r2SCAN meta-GGA run on Sr2Ir4GaGe3 in P-4m2 finished: absorption cross section per particle volume (C_abs/V) for a small sphere immersed in water, 400 to 700 nm = 19 μm²/μm³, absorption cross section per particle volume (C_abs/V) for a small sphere immersed in water, 700 to 1350 nm = 5.6 μm²/μm³
r2SCAN+rVV10 run on Na3Ca3AlSb4 in P63mc finished: in-plane (ab) electron effective mass = 0.41 m_0, electron m* (∥ c) = 0.60 m_0
r2SCAN+U run on PuCa2K3O6 in C2/m finished: average QTAIM charge of K = 0.81 e, average QTAIM charge of Ca = 1.55 e, average QTAIM charge of Pu = 2.51 e, average QTAIM charge of O = -1.34 e
r2SCAN meta-GGA run on Al16Co3Hf4 in P4/mmm finished: volume = 15.9 Å^3/atom
r2SCAN meta-GGA run on Sr2Co5B4 in Fmmm finished: formation enthalpy = -0.15 eV per atom
r2SCAN+rVV10 run on NdPrCs2S4 in P2/m finished: shortest Nd–S bond length = 2.87 Å, shortest Pr–S bond length = 2.88 Å, shortest Cs–S bond length = 3.49 Å
r2SCAN meta-GGA run on Au3Pd4Ge in I4/mmm finished: absorption cross section per particle volume (C_abs/V) for a small sphere immersed in water, 400 to 700 nm = 20 μm²/μm³, absorption cross section per particle volume (C_abs/V) for a small sphere immersed in water, 700 to 1350 nm = 4.5 μm²/μm³
r2SCAN+rVV10 shifted to the HSE06 gap run on Rb4BiNp3S8 in R-3m finished: refractive index at 589 nm (E ⊥ c) = 2.50, refractive index n in the crystallographic c direction at λ = 589 nm = 2.39